DFT results

ordered Zr0.75Ti0.25Se2 (space group Pmm2, #25), 2D sheet, 2 monolayers; r2SCAN; theoretical Eg (direct): 0.761 eV
CoSi2 (cobalt disilicide), (111)-oriented film, thickness ~9 Å, Cu replacing the outermost Si atoms; PBEsol; work function φ: 4.5 eV
NaAg3Cl2Br2 (space group P4mm), neutral Cl vacancy (next to 5 Ag and 1 Na), 32-atom cell, from the pure elements; PBE; E_form: 2.0 eV
TiSi (titanium monosilicide) (space group Fm-3m, #225), (110) face, slab thickness = 9.0 Å; SevenNet-0 (machine-learned potential); surface energy: 1.7 J m-2
Ba2ZrTiO6 (space group Fm-3m), neutral Zr vacancy, 40-atom cell, from the pure elements; r2SCAN; E_form: 16.5 eV
WMoSe2Te2 (space group Pm, #6); PBE+D3(BJ); lattice parameter a: 5.849 Å; b: 3.384 Å; length of lattice vector c: 6.955 Å; density ρ: 8.627 g/cm^3; average nearest-neighbor distance: 2.591 Å; β angle of the conventional unit cell: 104.3 deg
In3AsSb2 (space group P3m1, #156); PBEsol; lattice parameter a: 4.512 Å; length of lattice vector c: 11.06 Å
HfNi4As2, (001) film, about 8 Å thick (on the ordered crystal's own axes); r²SCAN+rVV10; DOS near EF (about ±0.2 eV): 0.786 states/eV per atom